Simulation summary

Crystal  Space group  Method  Formation energy [eV per atom]
CsAgWSe4  I-4  HSEsol  -0.61
WSn₃O₆  R3m  DFT (r2SCAN)  -1.64
Ta₂SrRb₂O₇  I4/mmm  PBE0  -2.82
AgNaBr₄  P2₁/c  HSEsol  -0.64
K3Co4F13  I4/mmm  DFT (r2SCAN)  -2.48
KAs4O6I  P6/mmm  r2SCAN+rVV10  -1.40
ordered Hg₀.₈Cd₀.₂  P2₁3  DFT (r2SCAN)  0.03
Pt₉B  R3m  DFT (r2SCAN)  -0.05
VMgLiO₄  I4̄  DFT (r2SCAN)  -2.63
RuK₂SbO₆  R3̄  DFT (r2SCAN)  -1.56
Cr₂LiBO₈  P4̄  DFT (r2SCAN)  -1.97
K₂Te₅  C2/m  r2SCAN+rVV10  -0.62
Na₂GeOsO₆  P2₁/c  DFT (r2SCAN)  -1.54
TiAg₂Cs₂S₄  P4₂/mcm  DFT-PBE  -1.03
OsMnO₄  P2/c  r2SCAN+U  -1.53
ordered CuI₀.₂₅Br₀.₇₅  P4̄3m  r2SCAN+rVV10  -0.26